{"compound": "rhombohedral AgSb₂TeSe₃", "space_group": "R3̄m", "method": "r2SCAN+rVV10", "remark": "without LO-TO splitting", "highest zone-center phonon [cm-1]": 207}
{"compound": "tetragonal BaPr₂MnS₅", "space_group": "I4/mcm", "system": "at 300 K", "method": "r2SCAN", "lattice thermal conductivity [W/(m K)]": 1.3, "isotopically pure lattice thermal conductivity [W/(m K)]": 1.3, "lattice thermal conductivity in 100 nm grains [W/(m K)]": 1.0, "lattice thermal diffusivity [mm²/s]": 0.79, "isochoric heat capacity [MJ/(m³ K)]": 1.59, "heat capacity weighted anharmonic linewidth percent of frequency": 3.8}